| Crystal | Symmetry | Case | Functional | Calculated band gap [eV] |
|---|---|---|---|---|
| BLiMgN₂ | No. 119 | - | HSEsol | 3.67 |
| Ba₂OP₂Sc₂ | No. 139 | - | vdW-DF3-opt2 | 0.00 |
| ordered Cd₀.₂₅Hg₀.₇₅Te | No. 160 | under 2 GPa pressure | HSE06 hybrid DFT | 0.33 |
| half-Heusler NaMgP | F-43m | - | GGA-PBEsol | 1.52 |
| ordered MgSn₀.₇₅Ge₀.₂₅As₂ | No. 1 | - | HSE06 hybrid DFT | 1.36 |
| ZnSiN2 | R3m | at 9 GPa | QSGW | 3.07 |
| AgAlCd₂Te₄ | No. 121 | at the lattice parameters of Mg₂AgAlTe₄ | MVS | 2.50 |
| ordered Zr₀.₅Hf₀.₅N | No. 59 | - | HISS+SOC | 0.00 |